First-principles data

isolated Y adatom on Mo(110) | transition-state theory on RPBE with r2SCAN+rVV10's prefactor (remark: the same calculation in r2SCAN+rVV10 missed its lab check on barriers) | surface-diffusion hop rate per path, lowest-barrier direction, 25 °C: 1e+09 s⁻¹ | surface-diffusion hop rate per path, lowest-barrier direction, 100 °C: 4.4e+09 s⁻¹ | surface-diffusion hop rate per path, lowest-barrier direction, 250 °C: 2.3e+10 s⁻¹ | surface-diffusion hop rate per path, lowest-barrier direction, 400 °C: 5.8e+10 s⁻¹
low quartz (SiO2), nearest-neighbor Zr_Si–Ga_Si pair, charge 0, spin 1/2, about C1 symmetry, nucleus: Si with 4 O at 1.60 to 1.62 Å, 4.84 Å from the atom with the most spin | PBEsol on HSE06 geometries (remark: HSE06, which gave the structure, may spread the hole too far; the isotropic part lacks core polarization) | isotropic HFCC of ²⁹Si: 1.27 MHz | axial component b of the ²⁹Si hyperfine tensor (A∥ = a + 2b): -0.14 MHz
InGaZnO4 in P2/m, nearest-neighbor V_Zn–Al_Ga pair, cation-ordered cell, M = 1 μB at charge -1, M = 0 μB at charge -2 | DFT (r2SCAN) (remark: one charge is never the lowest (negative U); such values missed their lab check) | effective vibrational quantum ħΩ at charge -1 along the generalized coordinate Q between charge states -1 and -2: 29 meV | ΔE_rel at q = -2, initial geometry q = -1: 0.40 eV | Huang–Rhys factor on the q = -2 potential energy surface, starting from the q = -1 structure: 8.0 | effective vibrational quantum ħΩ at charge -2 along the generalized coordinate Q between charge states -1 and -2: 33 meV | emission FWHM at 0 K for electron capture in charge state -1: 0.36 eV
amorphous 2:1:1 indium-gallium-zinc oxide, In atom (neighbours O at 2.06 and 2.10 Å; H at 2.04 Å; nearest metal Zn at 3.03 Å; 2.04 Å from the defect) with the most spin in its sphere at an O vacancy holding one H (charge 0; as H on metal; the missing O was bonded to 1 In, 1 Ga and 1 Zn; nearest metals Ga at 1.7 Å, Zn at 1.9 Å, In at 2.5 Å, In at 3.7 Å and In at 3.9 Å) | HSE06 on r2SCAN geometries (remark: a learned potential made the glass; it may ionize in a larger cell; this form is never the stable one in HSE06) | s-like net spin within the atom's PAW radius: 0.267 electrons | p spin population ρp inside the atom's PAW sphere: 0.085 electrons | d component of the site-projected spin magnetisation (PAW sphere): 0.000 electrons
hydroxylated monoclinic HfO2(-111), with 2.3 terminal OH and 2.3 bridging OH per nm², band of the bend of OH bonded to two Hf (the 2nd highest in wavenumber of 3 such; one mode per cell) at the reacting site after the step O-H* + HfCl4 → O-HfCl3* + HCl, 1.3 nm² cell | r2SCAN+rVV10 (remark: such values missed their lab check in r2SCAN+rVV10; the product may have lower forms) | ν̃_harm: 934 1/cm | harmonic wavenumber ν̃ of the deuterated analogue (D instead of H): 673 1/cm
InSb (F-43m) with Mg on 1.56% of the In sites (2.3×10²⁰ cm⁻³), periodic array of neutral dopants, at the undoped r2SCAN+rVV10 lattice, no spin-orbit coupling | DFT (r2SCAN) (remark: the same calculation in HSE06 missed its lab check) | doping-induced increase in optical bandgap: 0.283 eV | free-hole optical mass m_opt: 0.372 mₑ | bare free-carrier plasmon energy: 0.914 eV
uncovered (0001) face of ruthenium, C atom (bonded to N and 3 C; C-N 1.47 Å, C-C 1.53 Å) of intact adsorbed Mo(NtBu)2(NMe2)2, at a coverage of 0.63/nm² | r2SCAN ΔSCF on r2SCAN+rVV10 geometries (remark: its lab check passed, but had no case like this; partly dissociated, with a bond stretched by over 18%) | binding energy of the C 1s photoemission line (zero at the Fermi level, calibrated using one measured line): 286.01 eV
wet-etch step in which aqueous H2O2 breaks the Hf-O bond of the HfO2 cluster model Hf(OH)F2-OHf(OH)3 while keeping its own O-O bond, microsolvated by 3 extra waters, 1 mol/L etchant, metal binds the entering ligand first | PBE0-D3(BJ)/SMD//B3LYP-D4 (remark: this method missed its lab check; the change with temperature is unreliable; the metal has fewer neighbors than in many solids, so may react far more easily than its film; the metal may hold too few waters; ωB97M-V's barriers on metals are below measured ones; forms with a further bridge, which can be much lower, were left out) | log10 of the Eyring rate constant per bond (s⁻¹) at 80 °C and 1 M etchant: 3.9
the reaction Ti(N(CH3)2)3(Cp)* → Ti(N(CH3)2)2(Cp)* + N(CH3)2* on Si-terminated C54-TiSi2(111) precovered with 13.2 H per nm², 1.82 nm² cell | harmonic transition-state theory on optB88-vdW//rev-vdW-DF2 (remark: the same calculation in rev-vdW-DF2 missed its lab check on clean surfaces' barriers; the surface itself rearranges; counts from the reactant's rearranged layer; the top may be too high, as its layer is in a higher form than the reactant's; the search may have missed a lower arrangement of the layer; may include a further rebuilding of the surface; may be too fast, as any rise to the separated fragments isn't counted) | log10 of the unblocked reaction probability per gas-surface encounter at 300 °C (no blocking by the layer): -11.4
amorphous ternary oxide containing indium and gallium in a mole ratio of 2 to 1, O atom (bonded to 2 In and 1 Ga; 3.40 Å from the defect) at interstitial H (charge -1; as H on metal; nearest metals In at 1.7 Å, Ga at 2.6 Å, In at 2.8 Å, In at 3.0 Å and In at 3.4 Å) | LAK on r2SCAN geometries (remark: such values missed their lab check; a learned potential made the glass; usually not the lowest form at this charge; includes a lasting rearrangement of the glass) | oxygen-17 quadrupolar coupling C_Q: 4.68 MHz
scission of surface-bound Pt(CH3)2(CO) into surface-bound Pt(CH3)(CO) and CH3 on Pt(111) | r2SCAN+rVV10//rev-vdW-DF2 (remark: this method puts whole depositions too far uphill) | reaction energy with each species adsorbed separately: -0.37 eV
zinc-blende InP in F-43m, nearest-neighbor P_In–P_In pair, ground-state structure at each charge state q | hybrid DFT (HSE06) | lowest eigenvalue of the elastic dipole tensor in charge state -2, with the Fermi level at the VBM (positive for lattice expansion): -10.9 eV | intermediate principal value of the elastic dipole tensor (positive = expansive) for charge state -2, Fermi level at the VBM: -6.3 eV | highest elastic dipole principal value for the defect with charge -2, Fermi level at the top of the valence band (expansion positive): 3.1 eV
pre-reaction complex for the gas-phase abstraction reaction CoH(PF3)4 + Cl → Co(PF3)4 + HCl, spin doublet | PBE0-D3(BJ)//ωB97X-D3(BJ) (remark: not checked against measurements) | H(298 K) − ΣH(free reactants, 298 K): -160.6 kJ mol⁻¹
MgAl2O4 spinel, Ag_i center | r2SCAN with HSE06 band edges (remark: a lower state may be missing) | no-phonon line energy for electron trapping by the defect in charge state +2: 5.47 eV | lattice relaxation energy for electron capture by the +2 charge state: 1.11 eV | average phonon energy ⟨ħω⟩ for electron trapping at a defect of charge +2: 81 meV | lower bound to the Huang-Rhys S factor for electron capture at a centre in charge state +2: 13.7 | classical activation energy for non-radiative electron capture by a centre of charge +2: 4.26 eV | emission FWHM at room temperature for electron capture in charge state +2: 0.74 eV
TaP in I41md, free-standing 1.83 nm thick (100) film, 11 atomic layers, 300 K, current along [001] | RPBE on rescaled r2SCAN geometries (remark: not checked against measurements; functionals differ widely on its moments) | width-normalized ballistic conductance: 1.69 G₀/nm | G_ballistic/A: 0.0710 ×10¹⁵ S/m² | Sharvin conductance per unit area relative to the bulk value: 2.98 | conductivity ratio σ/σ_bulk assuming equal, constant relaxation times: 1.45 | ratio of majority-spin to total ballistic conductance: 57 %
alpha-PbO2-type polymorph of TiO2 with 3 tantalum and 1 lithium co-substituted for titanium in every 16 formula units, energetically preferred among sampled configurations, mechanically free, C2 structure | r2SCAN+rVV10 (remark: not checked against measurements; the α-PbO2-type cell's phonons weren't tested) | average length of the bonds to titanium: 1.938 angstrom | effective coordination number (ECoN) of Ti: 5.4 | average length of the bonds to tantalum: 1.968 angstrom | effective coordination number (ECoN) of Ta: 5.7 | average length of the bonds to lithium: 2.065 angstrom | effective coordination number (ECoN) of Li: 5.6